Computed values

DD-r²SCANH gives Ca4TaNbO9 (P3c1) a calculated smallest direct gap of 6.886 eV.

PBEsol predicts that YLiO2 (P63/mmc) has an elastic stiffness c44 of -1.05 GPa.

r²SCAN gives Y2Pd3ZnSi4 (P-4m2, #115) (+2% equibiaxial strain in (001)) a V/N of 17 Å³/atom.

PET-OMat-S (machine-learned potential) predicts that Ba3MoN3 (Cmcm, #63) (remark: without LO-TO splitting) has a maximum zone-center phonon frequency (no LO-TO splitting) of 709 cm^-1.

MACE-MPA-0 (machine-learned potential) gives CaAuIn3 (I4mm) a lowest zone-center optical phonon frequency (negative if imaginary) of 39.85 cm^-1.

r²SCAN predicts that MnPd11 (Immm) (-1.6% biaxial strain in the (001) plane) (remark: not the ground state) has an average DOS within approximately ±0.4 eV of the Fermi level of 1.148 states/eV per atom, a spin polarisation in the vicinity of the Fermi level of -16.10 % and a highest spin moment of any atom of 4.193 μ_B.

HSE06 predicts that Nb6NiBi2 (P-62m, #189) has a ΔH_f of 0.0 eV per atom.

HSE12s gives Mg2GdCu (I4/mmm, #139) an average DOS within approximately ±0.4 eV of the Fermi level of 0.470 states/eV per atom, a Voigt–Reuss–Hill shear modulus of 12.12 GPa, a modulus of elasticity (Hill average) of 33.24 GPa, a maximum zone-centre phonon frequency ω_max of the modelled cell of 239.2 cm^-1, a highest spin moment of any atom of 7.426 μ_B and a Voigt-Reuss-Hill Poisson ratio ν_VRH of 0.371.